alpha-AgGaO2 in R-3m, +2.25% biaxial strain in the (0001) plane, other dimensions held by HSE06 hybrid DFT => ⟨dNN⟩ 2.048 Å, shortest Ag nearest-neighbour distance 2.110 Å, maximum first-shell Ag–neighbour separation r_max 2.110 Å
ScSi2 in Cmcm, sheared by +4.5% between the [010] and [100] axes by r2SCAN meta-GGA => ⟨dNN⟩ 2.557 Å, shortest Sc nearest-neighbour distance 2.714 Å, maximum first-shell Sc–neighbour separation r_max 2.987 Å
CoNi4Ag3 in P4mm, under biaxial strain of +3% in the (100) plane, other dimensions fixed by DFT (PBEsol) => ⟨dNN⟩ 2.513 Å, shortest Ag nearest-neighbour distance 2.634 Å, maximum first-shell Ag–neighbour separation r_max 2.994 Å
MgGa2O4 in Pnma, +2.25% shear strain between [100] and [010] by r2SCAN meta-GGA => ⟨dNN⟩ 1.973 Å, shortest O nearest-neighbour distance 1.908 Å, maximum first-shell O–neighbour separation r_max 2.343 Å
CoNiGe2Si2 in R3m, under biaxial strain of +3% in the (0001) plane, other dimensions fixed by r2SCAN meta-GGA => ⟨dNN⟩ 2.345 Å, shortest Si nearest-neighbour distance 2.266 Å, maximum first-shell Si–neighbour separation r_max 2.431 Å
LaCoSi2 in Cmcm, lattice fixed to that of LaCoGe2 by r2SCAN meta-GGA => ⟨dNN⟩ 2.547 Å, average distance from the Si site to its first coordination shell 2.393 Å
B20 MnGe, uniaxial strain ∥ [001]: +3%, transverse dimensions constant by DFT (PBEsol) => ⟨dNN⟩ 2.404 Å, shortest Ge nearest-neighbour distance 2.404 Å, maximum first-shell Ge–neighbour separation r_max 2.954 Å
chalcopyrite CuBS2, sheared by +1.12% between the [110] and [001] axes by HSE06 hybrid DFT => ⟨dNN⟩ 2.023 Å, shortest S nearest-neighbour distance 1.933 Å, maximum first-shell S–neighbour separation r_max 1.943 Å
Sn2Ge13Si in P3m1, +1.8% shear strain between [0001] and [11-20] by r2SCAN meta-GGA => ⟨dNN⟩ 2.470 Å, shortest Si nearest-neighbour distance 2.428 Å, maximum first-shell Si–neighbour separation r_max 2.475 Å
VReSe2Te2 in P-6m2, on the lattice of MoReSe2Te2 by rev-vdW-DF2 => ⟨dNN⟩ 2.610 Å, mean bond length between the V site and its 6 nearest neighbours 2.681 Å
In2ScBN4 in R3m, on the lattice of In2AlBN4 by HSE06 hybrid DFT => ⟨dNN⟩ 1.858 Å, mean bond length between the Sc site and its 4 nearest neighbours 2.002 Å
InNbS3 in P21/m, lattice fixed to that of AuNbS3 by r2SCAN+D3(BJ) => ⟨dNN⟩ 2.526 Å, mean bond length between the In site and its 2 nearest neighbours 2.665 Å
Cd6LaSc in P4/mmm, under biaxial strain of +1.6% in the (001) plane, other dimensions fixed by r2SCAN meta-GGA => ⟨dNN⟩ 3.090 Å, shortest La nearest-neighbour distance 3.234 Å, maximum first-shell La–neighbour separation r_max 3.642 Å
Cd3SnSe2Te2 in P4mm, lattice fixed to that of Pb3SnSe2Te2 by r2SCAN meta-GGA => ⟨dNN⟩ 2.801 Å, mean bond length between the Cd site and its 6 nearest neighbours 3.149 Å
ZrVS2Se2 in P-6m2, on the lattice of MoVS2Se2 by r2SCAN+D3(BJ) => ⟨dNN⟩ 2.494 Å, mean bond length between the Zr site and its 6 nearest neighbours 2.619 Å
RbGeBi in P63mc, +1.8% shear strain between [1-100] and [0001] by r2SCAN meta-GGA => ⟨dNN⟩ 3.070 Å, shortest Rb nearest-neighbour distance 3.540 Å, maximum first-shell Rb–neighbour separation r_max 4.314 Å
B19 MoRh in Pmma, +2.4% uniaxial strain along [100], other dimensions held by r2SCAN meta-GGA => ⟨dNN⟩ 2.738 Å, shortest Mo nearest-neighbour distance 2.738 Å, maximum first-shell Mo–neighbour separation r_max 2.799 Å
BaTi2O5 in C2/m, +2.25% shear strain between [100] and [010] by r2SCAN meta-GGA => ⟨dNN⟩ 1.956 Å, shortest O nearest-neighbour distance 1.730 Å, maximum first-shell O–neighbour separation r_max 2.165 Å
Pt2FePd in Imm2, lattice fixed to that of Pt2FeCo by DFT (PBEsol) => ⟨dNN⟩ 2.515 Å, mean bond length between the Pd site and its 2 nearest neighbours 2.491 Å
TiNb6Pb in Amm2, on the lattice of TiNb6Ga by r2SCAN meta-GGA => ⟨dNN⟩ 2.787 Å, mean bond length between the Pb site and its 14 nearest neighbours 3.072 Å
FeGe2F6 in P-1, under biaxial strain of -3% in the (001) plane, other dimensions fixed by r2SCAN+rVV10 => ⟨dNN⟩ 1.884 Å, shortest Fe nearest-neighbour distance 2.004 Å, maximum first-shell Fe–neighbour separation r_max 2.075 Å
WIr in Cmmm, sheared by +1.5% between the [001] and [100] axes by r2SCAN meta-GGA => ⟨dNN⟩ 2.666 Å, shortest Ir nearest-neighbour distance 2.669 Å, maximum first-shell Ir–neighbour separation r_max 2.787 Å
In2O3 in C2/m, lattice fixed to that of Gd2O3 by DFT (PBEsol) => ⟨dNN⟩ 2.180 Å, average distance from the In site to its first coordination shell 2.373 Å
Cu2AuSn in Cmmm, on the lattice of Cu2InSn by r2SCAN meta-GGA => ⟨dNN⟩ 2.890 Å, mean bond length between the Au site and its 12 nearest neighbours 2.927 Å
Pt2AuCu2Pd3 in C2/m, uniaxial strain ∥ [010]: +3.6%, transverse dimensions constant by r2SCAN meta-GGA => ⟨dNN⟩ 2.721 Å, shortest Pd nearest-neighbour distance 2.721 Å, maximum first-shell Pd–neighbour separation r_max 2.799 Å
MoWN4 in P-6m2, under biaxial strain of +3% in the (11-20) plane, other dimensions fixed by HSE06 hybrid DFT => ⟨dNN⟩ 1.661 Å, shortest W nearest-neighbour distance 2.110 Å, maximum first-shell W–neighbour separation r_max 2.141 Å
WTiTa2O8 in Cm, lattice fixed to that of WTiV2O8 by r2SCAN meta-GGA => ⟨dNN⟩ 1.884 Å, average distance from the Ta site to its first coordination shell 2.017 Å
BaZrO3 in I4/mcm, sheared by +6.75% between the [110] and [001] axes by HSE06 hybrid DFT => ⟨dNN⟩ 2.253 Å, shortest Zr nearest-neighbour distance 2.099 Å, maximum first-shell Zr–neighbour separation r_max 2.101 Å
C3H12AlN in R3m, lattice fixed to that of C3H12GaN by rVV10 => ⟨dNN⟩ 1.241 Å, mean bond length between the Al site and its 3 nearest neighbours 1.607 Å
Hf6CoTe2 in P-62m, on the lattice of Hf6CoSe2 by r2SCAN meta-GGA => ⟨dNN⟩ 2.700 Å, mean bond length between the Te site and its 9 nearest neighbours 2.872 Å
Ag2LaSbTe3S in Pm, lattice fixed to that of Na2LaSbTe3S by r2SCAN meta-GGA => ⟨dNN⟩ 2.762 Å, average distance from the Ag site to its first coordination shell 3.094 Å
VTeSe in P-3m1, on the lattice of SnTeSe by rev-vdW-DF2 => ⟨dNN⟩ 2.684 Å, mean bond length between the V site and its 6 nearest neighbours 2.710 Å